InGaSe2 (P3m1) by PET-OMAD-S+D3(BJ) (machine-learned potential) -> atomic volume 25 A^3/atom
TiSi (Cmmm), +0.5% (010) biaxial strain by optB86b-vdW -> atomic volume 14 A^3/atom